crystal; space group; method; result
La2Au3ZnIn4; P-4m2; r2SCAN; "Zn 3d orbital occupancy per atom 10; occupied Zn 3d band center relative to the Fermi level -7.46 eV; In 5s orbital occupancy per atom 1.2; occupied In 5s band center relative to the Fermi level -5.79 eV; In 5p orbital occupancy per atom 2.4; occupied In 5p band center relative to the Fermi level -2.71 eV"
CaGe3Se4; Pm; r2SCAN; theoretical band-gap energy 0.79 eV